Simulation summary

According to r2SCAN+rVV10 with HSE06 band edges, interstitial Sr in Sr2MgSb2 (Cmc21) has a (+2/+1) double donor level above the valence band of 1.28 eV, a (+2/+1) double donor level below the conduction band of 0.08 eV, a (+1/0) donor level above the valence band of 1.34 eV and a (+1/0) donor level below the conduction band of 0.02 eV.

At the r2SCAN with HSE06 band edges level, carbon incorporated on the nitrogen sublattice in InGa<sub>7</sub>N<sub>8</sub> (Cm, no. 8) (on the 2a site, fractional coordinates 0.69, 0, 0.0) (remark: further charges may be stable) shows a (0/-1) acceptor level above the valence band of 0.75 eV and a (0/-1) acceptor level below the conduction band of 1.94 eV.

At the r2SCAN with HSE06 band edges level, a molybdenum antisite on the nitrogen site in rocksaline MgMoN<sub>2</sub> shows a (-1/-2) double acceptor level above the valence band of 1.16 eV and a (-1/-2) double acceptor level below the conduction band of 0.08 eV.

According to r2SCAN, the oxygen vacancy next to hydrogen at an interstitial site in baddeleyite (zirconia) has a (-1/-2) double acceptor level above the valence band of 4.30 eV.